Simulation summary

Calculations on a short-circuited Mo(110)/wurtzite Al₀.₆₇Sc₀.₃₃N(0001)/Mo(110) capacitor (8 cation planes thick, ordered alloy with zigzag chains of the rarer cation, bcc Mo strained to fit the film, single domain, with Mg in place of all the outermost cations at its top interface, polarized toward the top interface) with r2SCAN+rVV10 (remark: not checked against measurements; an interface reacted) yield a change in electron barrier height at the top interface relative to the stoichiometric interface of -0.42 eV.